First-principles data

We ran HSE06 on K3SbO4 in P2/c and found that its calculated smallest valence-to-conduction band separation at the same k-point is 3.97 eV. We ran HSE06 on water ice X and found that its calculated smallest valence-to-conduction band separation at the same k-point is 8.10 eV. As measured, H2O (ice, P63/mmc) has an optical gap of 7.4 eV (ultraviolet absorption edge).